DFT results

At the DFT-LDA level, MgAg2SiS4 (space group I-4) shows an average electron effective mass of 0.22 m0.
At the HISS level, ordered CdS0.25Te0.75 (space group #31) shows an average electron effective mass of 0.13 m0.
At the r2SCAN meta-GGA level, SSeSn4Te2 (space group #160) shows an average electron effective mass of 0.18 m0.
At the BEEF-vdW level, K2PRb (space group #225) shows an average electron effective mass of 0.14 m0.
At the r2SCAN+D3(BJ)-ATM level, MgSiO3 (space group R32) shows an average electron effective mass of 0.40 m0.
At the AM05 level, Cd2STe3Zn2 (space group #156) (remark: doubtful: the gap is so narrow that the bands may be inverted) shows an average electron effective mass of 0.09 m0.
At the HISS level, Cd4Mg2S3Se3 (space group #8) (remark: doubtful) shows an average electron effective mass of 0.25 m0.
According to DFT (PBEsol), zinc metasilicate (space group #38) has an average electron effective mass of 0.42 m0.
At the r2SCAN meta-GGA level, MgZn2Se3 (space group Cmc21) shows an average electron effective mass of 0.16 m0.
According to r2SCAN meta-GGA, O8PtSn3 (space group #71) has an average electron effective mass of 0.34 m0.
According to TM, ordered Mg0.25Zn0.75F2 (space group #71) has an average electron effective mass of 0.46 m0.
At the v2-sregTM level, BeMg3STe3 (space group #8) shows an average electron effective mass of 0.44 m0.